Calculations on the scandium gallium aluminum nitride ScGaAl2N4 in #156 (P3m1 chemical order, 30% hetero-pairs) with DFT (PBEsol) yield a formation energy of -1.30 eV/atom.